Computed values

In experiments on SrF2 (Fm-3m), the density is 4.24 g/cm³ (293 K). Calculations on cubic SrF2 (space group Fm-3m) with HSE06 hybrid DFT yield a calculated E_g (direct) of 9.06 eV and a ρ of 4.25 g cm⁻³.

With r2SCAN meta-GGA, we obtain for NiLaCaN2 (space group #63) a maximum magnetic moment on an individual atom of 0.35 μB, a saturation magnetization of 0.06 T, an unsigned degree of spin polarisation at E_F of 18 % and an energy by which FM order is favored over the best competing order of 0.0 meV per magnetic atom.

Calculations on TiFeP (space group Pnma) (no spin) with r2SCAN meta-GGA yield a shear modulus of 138 GPa and a Young's modulus of 345 GPa.

Calculations on Ba2NCl (space group R-3m) with r2SCAN+rVV10 yield a formation energy per atom of -1.66 eV per atom.

Calculations on VCsOF3 (space group #100) with r2SCAN+rVV10 yield a maximum magnetic moment on an individual atom of 0.73 μB, a saturation magnetization of 0.00 T and an energy by which FM order is favored over the best competing order of -10 meV per magnetic atom.

Calculations on Co3Ca2Ge4Si (space group #72) with r2SCAN meta-GGA yield an atomic volume of 16.0 Å³/atom.

With r2SCAN meta-GGA, we obtain for AlNaRb2P2 (space group #72) an atomic volume of 27.0 Å³/atom.

Calculations on Be2CaN2 (space group #140) with r2SCAN meta-GGA yield an ε_elec from r2SCAN of 4.77.